Computed values

1. ferroelectric o-phase (Pca21) Hf0.5Zr0.5O2 (001) layer between two grounded Mo (110) contacts, 8 cation planes thick, ordered alloy, bcc Mo strained to fit the film, abrupt single-domain model, polarization counted from cubic fluorite, with Ta in place of all the outermost cations and 1/2 O added for each outermost cation at its top interface, polarized away from the top interface: r2SCAN+rVV10 (remark: the same calculation in HSE06 missed its lab check) EC − EF at the interface that the polarisation points away from 2.03 eV, electron barrier Φe at the interface with positive bound polarization charge 1.48 eV, Φp (P pointing away from the interface) 2.60 eV, Φp (P pointing toward the interface) 3.15 eV
2. short-circuited Pt(111)/wurtzite Al0.67Sc0.33N(0001)/Pt(111) capacitor, 8 cation planes thick, ordered alloy with zigzag chains of the rarer cation, fcc Pt strained to fit the film, single domain, with 1 N added for each outermost cation at its top interface, polarized toward the top interface: PBEsol on r2SCAN+rVV10 geometries (remark: the same calculation in HSE06 missed its lab check) EC − EF at the interface that the polarisation points away from 1.45 eV, electron barrier Φe at the interface with positive bound polarization charge 1.44 eV, Φp (P pointing away from the interface) 1.30 eV, Φp (P pointing toward the interface) 1.31 eV
3. a shorted capacitor of polar (Pca21) Hf0.5Zr0.5O2 (001) between W(110) electrodes, 8 cation planes thick, ordered alloy, bcc W strained to fit the film, abrupt single-domain model, polarization counted from cubic fluorite, with Nb in place of all the outermost cations and 1/2 O added for each outermost cation at its top interface, polarized away from the top interface: PBEsol on r2SCAN+rVV10 geometries (remark: the same calculation in HSE06 missed its lab check) EC − EF at the interface that the polarisation points away from 1.48 eV, electron barrier Φe at the interface with positive bound polarization charge 1.64 eV, Φp (P pointing away from the interface) 2.58 eV, Φp (P pointing toward the interface) 2.43 eV
4. P4mm PbTiO3(001) ferroelectric capacitor with SrO-terminated SrRuO3(001) top and bottom electrodes in short circuit, 17 cation planes thick, ending in TiO2, at -2% biaxial strain, cubic perovskite SrRuO3 strained to fit the film, abrupt single-domain model: spin-polarized r2SCAN+rVV10 on geometries relaxed without spin (remark: the same calculation in HSE06 missed its lab check; sensitive to spin; carriers spilled into the film in r2SCAN+rVV10, so barriers and fields reflect a pinned band edge, not the interface) EC − EF at the interface that the polarisation points away from 1.52 eV, electron barrier Φe at the interface with positive bound polarization charge -0.44 eV, Φp (P pointing away from the interface) 0.44 eV, Φp (P pointing toward the interface) 2.41 eV